DFT results

[RPBE on r2SCAN geometries] NNb [P-6m2, No. 187], vacancy-mediated Pt diffusion, occupying the Nb lattice site, associated with a missing Nb atom (remark: not checked against measurements): binding energy of the solute–vacancy pair (positive values mean binding) = 0.96 eV
[RPBE on r2SCAN geometries] AlIr [Pm-3m, No. 221], vacancy-mediated Ni diffusion, occupying the Ir lattice site, associated with a missing Ir atom (remark: not checked against measurements; may not be converged with the cell's size): binding energy of the solute–vacancy pair (positive values mean binding) = -0.13 eV
[r2SCAN] Mo₃Si [Pm-3n, No. 223], vacancy-mediated Pt diffusion, occupying the Mo lattice site, associated with a missing Mo atom (remark: not checked against measurements): binding energy of the solute–vacancy pair (positive values mean binding) = 1.27 eV
[PBEsol on r2SCAN geometries] NbSi₂ [P6₂22, No. 180], vacancy-mediated Cu diffusion, occupying the Si lattice site, associated with a missing Si atom (remark: not checked against measurements): binding energy of the solute–vacancy pair (positive values mean binding) = -0.10 eV
[RPBE on r2SCAN geometries] NTa [P-6m2, No. 187], vacancy-mediated Sb diffusion, occupying the Ta lattice site, associated with a missing Ta atom (remark: not checked against measurements): binding energy of the solute–vacancy pair (positive values mean binding) = 0.54 eV
[PBEsol on r2SCAN geometries] NiSi [Pnma, No. 62], vacancy-mediated Cd diffusion, Si-site species + V_Si pair, cell setting with b < a < c (remark: not checked against measurements): binding energy of the solute–vacancy pair (positive values mean binding) = 0.03 eV
[PBEsol on r2SCAN geometries] Al₂Au [Fm-3m, No. 225], vacancy-mediated Pd diffusion, occupying the Al lattice site, associated with a missing Al atom (remark: not checked against measurements): binding energy of the solute–vacancy pair (positive values mean binding) = 0.47 eV
[r2SCAN] AlOs [Pm-3m, No. 221], vacancy-mediated W diffusion, occupying the Al lattice site, associated with a missing Al atom (remark: not checked against measurements; in the lowest pair an atom of Os has filled the Al vacancy and left its own site empty): binding energy of the solute–vacancy pair (positive values mean binding) = -0.02 eV
[PBEsol on r2SCAN geometries] IrSi [Pnma, No. 62], vacancy-mediated vanadium diffusion, Ir-site species + V_Ir pair, cell setting with b < a < c (remark: not checked against measurements): binding energy of the solute–vacancy pair (positive values mean binding) = 0.15 eV
[RPBE on r2SCAN geometries] CoSi₂ [Fm-3m, No. 225], vacancy-mediated Y diffusion, occupying the Co lattice site, associated with a missing Co atom (remark: not checked against measurements; the host rearranges differently round the pair and the lone vacancy; in the lowest pair an atom of Si has filled the Co vacancy and left its own site empty): binding energy of the solute–vacancy pair (positive values mean binding) = 1.59 eV
[optB86b-vdW on r2SCAN geometries] NbAl3 [I4/mmm], Zr migration by the vacancy mechanism, on Al's site, paired with a vacancy of Al (remark: not checked against measurements): binding energy of the solute–vacancy pair (positive values mean binding) = 0.16 eV
[r2SCAN] TiSi2 [Cmcm], W migration by the vacancy mechanism, on Ti's site, paired with a vacancy of Ti, axes a < c < b (remark: not checked against measurements): binding energy of the solute–vacancy pair (positive values mean binding) = 0.30 eV
[RPBE on r2SCAN geometries] ScAl [Pm-3m], Y migration by the vacancy mechanism, on Sc's site, paired with a vacancy of Sc (remark: not checked against measurements): binding energy of the solute–vacancy pair (positive values mean binding) = 0.11 eV
[r2SCAN] Ti2AlN [P63/mmc], Y migration by the vacancy mechanism, on Al's site, paired with a vacancy of Al (remark: not checked against measurements): binding energy of the solute–vacancy pair (positive values mean binding) = 0.49 eV
[optB86b-vdW on r2SCAN geometries] MoP [P-6m2, No. 187], vacancy-mediated Cd diffusion, occupying the Mo lattice site, associated with a missing Mo atom (remark: not checked against measurements; a structure wasn't relaxed in its final electronic state): binding energy of the solute–vacancy pair (positive values mean binding) = 0.30 eV
[PBEsol on r2SCAN geometries] RhSi [Pnma, No. 62], vacancy-mediated Au diffusion, Rh-site species + V_Rh pair, cell setting with b < a < c (remark: not checked against measurements): binding energy of the solute–vacancy pair (positive values mean binding) = 0.41 eV
[optB86b-vdW on r2SCAN geometries] Al₃Ni₂ [P-3m1, No. 164], vacancy-mediated Ag diffusion, occupying the Al lattice site, associated with a missing Al atom (remark: not checked against measurements; the host rearranges differently round the pair and the lone vacancy; in the lowest pair an atom of Ni has filled the Al vacancy and left its own site empty): binding energy of the solute–vacancy pair (positive values mean binding) = 0.24 eV
[PBEsol on r2SCAN geometries] AlNi [Pm-3m, No. 221], vacancy-mediated vanadium diffusion, occupying the Ni lattice site, associated with a missing Ni atom (remark: not checked against measurements): binding energy of the solute–vacancy pair (positive values mean binding) = 0.12 eV
[PBEsol on r2SCAN geometries] TaC [Fm-3m], Ga migration by the vacancy mechanism, on C's site, paired with a vacancy of C (remark: not checked against measurements): binding energy of the solute–vacancy pair (positive values mean binding) = 0.07 eV
[optB86b-vdW on r2SCAN geometries] RuSi [Pm-3m], Be migration by the vacancy mechanism, on Si's site, paired with a vacancy of Si (remark: not checked against measurements; may not be converged with the cell's size): binding energy of the solute–vacancy pair (positive values mean binding) = -0.23 eV
[optB86b-vdW on r2SCAN geometries] CMo [P-6m2, No. 187], vacancy-mediated Si diffusion, occupying the C lattice site, associated with a missing C atom (remark: not checked against measurements): binding energy of the solute–vacancy pair (positive values mean binding) = 0.18 eV
[PBEsol on r2SCAN geometries] Al₃Ru₂ [I4/mmm, No. 139], vacancy-mediated Hf diffusion, from substitutional Hf on the Ru sublattice plus an Ru vacancy, the most stable pair having Hf on an Al site (remark: not checked against measurements; the host rearranges differently round the pair and the lone vacancy): binding energy of the solute–vacancy pair (positive values mean binding) = 0.27 eV
[PBEsol on r2SCAN geometries] RuTi [Pm-3m, No. 221], vacancy-mediated Mg diffusion, occupying the Ti lattice site, associated with a missing Ti atom (remark: not checked against measurements; may not be converged with the cell's size): binding energy of the solute–vacancy pair (positive values mean binding) = -0.36 eV
[RPBE on r2SCAN geometries] CNTi₂ [I4₁/amd, No. 141], vacancy-mediated vanadium diffusion, ordered-alloy cell, substitutional defect at Ti as a complex with a Ti monovacancy (remark: not checked against measurements): binding energy of the solute–vacancy pair (positive values mean binding) = 0.17 eV
[RPBE on r2SCAN geometries] C₂SiTi₃ [P6₃/mmc, No. 194], vacancy-mediated Ir diffusion, occupying the Si lattice site, associated with a missing Si atom (remark: not checked against measurements; the host rearranges differently round the pair and the lone vacancy): binding energy of the solute–vacancy pair (positive values mean binding) = 0.04 eV
[optB86b-vdW on r2SCAN geometries] SiTi [Pnma, No. 62], vacancy-mediated Mo diffusion, on the Ti site, paired with a V_Ti, axes b < c < a (remark: not checked against measurements): binding energy of the solute–vacancy pair (positive values mean binding) = 0.26 eV
[r2SCAN] AlCTi₂ [P6₃/mmc, No. 194], vacancy-mediated Sc diffusion, occupying the Al lattice site, associated with a missing Al atom (remark: not checked against measurements; a structure wasn't relaxed in its final electronic state): binding energy of the solute–vacancy pair (positive values mean binding) = 0.00 eV
[RPBE on r2SCAN geometries] Ni₂Si [Pnma, No. 62], vacancy-mediated In diffusion, Ni-site species + V_Ni pair, cell setting with b < a < c (remark: not checked against measurements): binding energy of the solute–vacancy pair (positive values mean binding) = 0.38 eV
[PBEsol on r2SCAN geometries] Ni₃Si [Pm-3m, No. 221], vacancy-mediated K diffusion, occupying the Ni lattice site, associated with a missing Ni atom (remark: not checked against measurements; the host rearranges differently round the pair and the lone vacancy; in the lowest pair an atom of Si has filled the Ni vacancy and left its own site empty): binding energy of the solute–vacancy pair (positive values mean binding) = 1.75 eV
[r2SCAN] AlCV₂ [P6₃/mmc, No. 194], vacancy-mediated Cd diffusion, occupying the Al lattice site, associated with a missing Al atom (remark: not checked against measurements): binding energy of the solute–vacancy pair (positive values mean binding) = 0.02 eV
[PBEsol on r2SCAN geometries] NZr [Fm-3m, No. 225], vacancy-mediated Bi diffusion, occupying the N lattice site, associated with a missing N atom (remark: not checked against measurements): binding energy of the solute–vacancy pair (positive values mean binding) = 0.18 eV